Simulation summary

CsGaS2-mC64 in C2/c
functional: DFT-r2SCAN
density: 3.87 g/cm³
energy above competing phases: -56 meV/atom
cohesive energy: 3.62 eV/atom

Cu28SiO4 (100) in P-43m, slab: large
functional: RPBE
remark: relaxed again to a volume 8% larger than its try's
adsorption energy of H by RPBE: -0.06 eV
adsorption energy of Cl by RPBE: -0.98 eV
adsorption energy of H less that of Cl by RPBE: 0.91 eV

rosiaite-type SrSb2O6 (0001)
functional: DFT-r2SCAN
surface energy: 0.92 J/m2

NiN2O6 (3-1-21) in R-3
functional: r2SCAN+U+rVV10
surface energy: 0.21 J/m2

Nb3TlO6 (0001) in R-3
functional: r2SCAN+rVV10
remark: may be polar
surface energy: 0.41 J/m2

Mg15CaGe16AsN31 in P1
functional: DFT-r2SCAN
density: 4.43 g/cm³
energy above competing phases: 54 meV/atom
cohesive energy: 4.45 eV/atom

Na3Al2P3O12 in Ia-3d
functional: DFT-r2SCAN
density: 3.49 g/cm³
energy above competing phases: 14 meV/atom
cohesive energy: 5.42 eV/atom

SnMnCa2O6 in P21/c
functional: r2SCAN+U
volume: 11.3 Å³/atom